Computed values

| Crystal | Symmetry | Case | Theory | Remark | Result |
|---|---|---|---|---|---|
| Cu2InGaO4 | P-3m1 | at 3 GPa | DFT (PBEsol) | without LO-TO splitting | maximum zone-center phonon frequency (no LO-TO splitting) 743 cm^-1 |
| L10 iron palladium | - | ferromagnetic (110) sheets with alternating magnetization | DFT (PBE) | doubtful: it includes the strain energy of another functional's geometry | energy difference E − E(FM start) 302.1 meV per Fe atom |
| ordered InSe0.5S0.5 | - | atomically thin sheet, uniaxial strain εyy = +2%, y in-plane and ⊥ shortest lattice vector | DFT (LDA) | - | electron effective mass m* 0.19 m₀ |
| Tl2BrI | P4/mmm | - | DFT (PBE) | - | harmonic average of the effective mass of holes over crystal directions 0.376 m₀; Hill-averaged shear modulus GH 6.17 GPa; Hill-averaged Young's modulus 16.24 GPa; second-order elastic constant C11 22.87 GPa; second-order elastic constant C12 15.99 GPa |